[DFT (r2SCAN)] Cu5Au6Zn in Immm: wavelength (dip in reflectance) = 400 nm, reflectance (dip in reflectance) = 44 %
[DFT (r2SCAN)] Mg4Rh2AgAu intermetallic in R-3m: wavelength (dip in reflectance) = 490 nm, reflectance (dip in reflectance) = 47 %